| crystal | space group | system | theory | result |
|---|---|---|---|---|
| Ga3Rh2Ni | P4/mmm, no. 123 | - | HSE | lowest optical phonon frequency at Γ (imaginary shown as negative) 83.42 1/cm |
| VZn2AcN4 | I-42m, no. 121 | +2% strain along the [001] axis, no transverse cell relaxation | GGA-PBEsol | ε_s 23.6 |